Calculated properties

TlPbCo2Br8 (space group R-3) was studied in HSE06, where its sizes of the largest moments within atomic spheres (Co) equals 2.61 μB and its sizes of the largest moments within atomic spheres (Br) equals 0.11 μB.

Within r²SCAN+rVV10 shifted to the HSE06 gap, C14H14F6N2O6S2 (space group P-1) is found to have a refractive index at long wavelengths of 1.65, an electronic permittivity of 2.73, a refractive index at 589 nm of 1.69, a birefringence at long wavelengths of 0.249, a birefringence at 589 nm of 0.289 and a Abbe number of 25.